Computed values

With DFT-HSE06, we obtain for a nickel-for-gold substitution in monoclinic AuPt₃Hf₄ (#6) (1/4 substitution) a density of states N(E) averaged over approximately E_F ± 0.4 eV of 0.490 states/eV per atom.

With DFT-PBEsol, we obtain for a neutral Al-on-In antisite (site 1 of 3) in In3Ga3Al2As8 (R3m) (64-atom cell, from the pure elements) a formation energy of -0.6 eV.

Calculations on the (110) surface of tetragonal AgAuTa (#129) (t_film = 8.1 Å) with vdW-DF3-opt2 yield a density of states N(E) averaged over approximately E_F ± 0.2 eV of 0.667 states/eV per atom.

Calculations on a neutral calcium-on-bismuth antisite defect in orthorhombic Ca₅Si₂Bi (#69) (32-atom supercell, referenced to the pure elements) with DFT-r2SCAN yield a formation energy of 4.7 eV.

Calculations on the (100) surface of tetragonal NiPdCaP₂ (#119) (t_film = 8.0 Å) with MS-B86bl (remark: doubtful: it includes the strain energy of another functional's geometry) yield a surface formation energy of 1.0 J m-2.

With DFT (LDA), we obtain for the (110) surface of tetragonal PbSrSe₂ (#123) (t_film = 15.4 Å) (remark: doubtful: it includes the strain energy of another functional's geometry) a surface formation energy of 0.3 J m-2.

Calculations on a molybdenum-for-ruthenium substitution in cubic RuMgBa₂O₆ (#225) (1/4 substitution) with DFT-r2SCAN (remark: not the ground state) yield an energy of substitution of -5.2 eV.

With DFT-r2SCAN, we obtain for triclinic VZnO₃ (#2) (remark: doubtful) an electron effective mass m* of 4.56 m_e.

Calculations on a neutral platinum vacancy defect in tetragonal Zn₂Pt₂La (#123) (supercell size: 30 atoms) with DFT-r2SCAN yield a density of states N(E) averaged over approximately E_F ± 0.4 eV of 0.475 states/eV per atom.

Calculations on a boron-for-sulfur substitution in trigonal NbS (#156) (1/18 substitution) with DFT-r2SCAN yield an energy of substitution of 0.6 eV.

Calculations on Mg2Zn6S7Se (Pm) with DFT-HSE06 yield a computed largest energy gap near the Fermi level of 3.292 eV and a computed gap between the highest occupied and lowest unoccupied levels of 3.292 eV.

Calculations on tetragonal Zn₄Te₃Se (#107) with rVV10 yield a mean atomic volume of 27 Å^3/atom.

Calculations on a hafnium-for-vanadium substitution in L12 Rh₃V (1/8 substitution) with TASK yield a density of states N(E) averaged over approximately E_F ± 0.4 eV of 0.651 states/eV per atom.

With vdW-DF-C09, we obtain for the (100) surface of tetragonal IrRuLaP₂ (#129) (t_film = 4.2 Å) (remark: doubtful: it includes the strain energy of another functional's geometry) a surface formation energy of 1.9 J m-2.

With DFT-r2SCAN, we obtain for SrLa2ZrO6 (R3) a mass density of 5.720 g/cm³, an avg. NN distance r_NN of 2.206 angstrom, a lattice parameter along the a axis of 6.034 angstrom, a c-axis length of 15.26 angstrom and a La–neighbour distance averaged over the 6 closest atoms of 2.458 angstrom.

Calculations on Nb2Rh (I4/mcm) with SevenNet-0 (machine-learned potential) yield a mean atomic volume of 17 Å^3/atom.